EAM (force field) predicts that cubic W6PtAl (space group Pm-3) (under biaxial strain of +0.5% in the (001) plane) has an energy relative to the unstrained cell of 1.473 meV/atom and a mean in-plane stress, positive in tension of 2.813 GPa.
DFT (PBEsol) predicts that tetragonal NaLiAsPN4 (space group I-4) (+0.75% uniaxial deformation along [001]) has an energy relative to the unstrained cell of 0.117 meV/atom and a uniaxial stress, positive in tension of 0.569 GPa.
CHGNet 0.3.0 (machine-learned potential) predicts that rhombohedral TiBiFe2O6 (space group R3) (under biaxial strain of +2% in the (0001) plane, other dimensions fixed) has an energy relative to the unstrained cell of 8.795 meV/atom and a mean in-plane stress, positive in tension of 5.632 GPa.
DFT (PBEsol) gives orthorhombic SnGeSeTe (space group Pmm2) (under biaxial strain of -0.75% in the (001) plane) an energy relative to the unstrained cell of 1.122 meV/atom and a mean in-plane stress, positive in tension of -0.808 GPa.
DFT (PBEsol) gives LiNbO3-type LiTaO3 (under biaxial strain of -1.5% in the (0001) plane) an energy relative to the unstrained cell of 3.954 meV/atom and a mean in-plane stress, positive in tension of -3.680 GPa.
DFT (PBEsol) gives rhombohedral Al2AsSb (space group R3m) (-1.5% uniaxial deformation along [0001]) an energy relative to the unstrained cell of 1.966 meV/atom and a uniaxial stress, positive in tension of -1.581 GPa.
PET-OMat-S+D3(BJ) (machine-learned potential) predicts that a two-dimensional (2D) nanosheet of SnS2 (biaxially strained in plane by +3%) has an energy relative to the unstrained cell of 18.13 meV/atom and a mean in-plane stress, positive in tension of 2.327 N/m.
DFT (r2SCAN) predicts that monoclinic In5AlAs6 (space group Cm) (-3% uniaxial deformation along [100]) has an energy relative to the unstrained cell of 7.159 meV/atom and a uniaxial stress, positive in tension of -2.785 GPa.